{"compound": "amorphous Ga-Zn-O with Ga:Zn = 5:1", "system": "nearest metal to an H on metal at an O vacancy holding one H (charge -1; with two electrons trapped on metals)", "method": "LAK ΔSCF on r²SCAN geometries", "remark": "not checked against measurements; a learned potential made the glass", "dispersion (1 s.d.) of zinc 2p core-level shifts among the 4 such sites occupied by zinc [eV]": 0.23}
{"compound": "amorphous mixed oxide of indium, gallium and zinc in the atomic proportions 4:1:1", "system": "nearest metal to an H on metal at interstitial H (charge -1)", "method": "HSE06 ΔSCF on r²SCAN geometries", "remark": "not checked against measurements; a learned potential made the glass; some sites include a lasting rearrangement of the glass; most sites probably have a lower form", "dispersion (1 s.d.) of zinc 2p core-level shifts among the 10 such sites occupied by zinc [eV]": 0.21}
{"compound": "amorphous In-Ga-Zn oxide (In:Ga:Zn = 2:1:2)", "system": "metal with a share of the trapped electrons at interstitial H (charge -1; with two electrons trapped on metals)", "method": "r²SCAN ΔSCF", "remark": "not checked against measurements; a learned potential made the glass; most sites may ionize in a larger cell; most sites include a lasting rearrangement of the glass; most sites are probably less stable than at charge +1", "dispersion (1 s.d.) of zinc 2p core-level shifts among the 13 such sites occupied by zinc [eV]": 0.38}